Within DFT-r2SCAN, BiRuAl2O6 (space group R3) (remark: doubtful: it includes the strain energy of another functional's geometry) is found to have an E_f of -2.09 eV/atom.